DFT-r2SCAN gives ZrCrB2 in Amm2 a mean Bader basin volume (Zr) of 12.5 Å³, a mean Bader basin volume (Cr) of 11.4 Å³ and a mean Bader basin volume (B) of 9.7 Å³.
DFT-r2SCAN predicts that cubic CdNi$_{4}$Lu in F$\bar{4}$3m, No. 216 has a mean Bader charge (Lu) of 1.58 e, a mean Bader charge (Ni) of -0.42 e and a mean Bader charge (Cd) of 0.08 e.
DFT-r2SCAN predicts that monoclinic Mo$_{3}$Hf$_{2}$Si$_{4}$ in P2$_{1}$/c, No. 14 has an interband ε2 (3 eV) of 14 and an interband ε2 (5 eV) of 11.
DFT-r2SCAN predicts that Hf2Ni2Sn in P42/mnm has a mean Bader basin volume (Hf) of 14.0 Å³, a mean Bader basin volume (Ni) of 16.2 Å³ and a mean Bader basin volume (Sn) of 22.8 Å³.